DFT results

We ran HSE06 ΔSCF on r2SCAN geometries on an In atom (neighbours O at 2.08, 2.11, 2.12, 2.13 and 2.17 Å; nearest metal Zn at 2.96 Å; 2.32 Å from the defect) at an O vacancy (charge +2; the missing O was bonded to 2 In and 1 Ga; nearest metals In at 2.0 Å, In at 2.3 Å, Ga at 2.5 Å, In at 3.1 Å and In at 3.4 Å) in amorphous phase of In-Ga-Zn-O with 2:1:1 cation stoichiometry (remark: not checked against measurements; a learned potential made the glass; includes a lasting rearrangement of the glass; without the cell's charged background, about 0.2 eV higher per unit of positive charge) and found that its In 3d XPS binding energy shift vs. the mean over In atoms in the defect-free film is 0.21 eV.